DFT results

According to PBEsol on HSE06 geometries, interstitial N in 4H-SiC in P63mc (4H polytype, charge 0, spin 1/2, about Cs symmetry, nucleus: C with 4 Si at 1.85 to 1.90 Å, 2.78 Å from the atom with the most spin, mean of 4 alike) has a ¹³C isotropic hyperfine parameter a_iso of 15.7 MHz, an axial component b of the carbon-13 hyperfine tensor (A∥ = a + 2b) of 2.91 MHz and a ∫(ρ↑ − ρ↓) dV over the atom's Voronoi cell of 0.028 electrons.

At the DD-PBE0 on HSE06 geometries level, a substitutional F atom in carbon in Fd-3m, No. 227 (charge -2, spin 1/2, about Cs symmetry, nucleus: C with 4 C at 1.52 to 1.55 Å, 2.31 Å from the atom with the most spin) shows a ¹³C isotropic hyperfine parameter a_iso of 46.0 MHz, an axial component b of the carbon-13 hyperfine tensor (A∥ = a + 2b) of 4.13 MHz and a ∫(ρ↑ − ρ↓) dV over the atom's Voronoi cell of 0.037 electrons.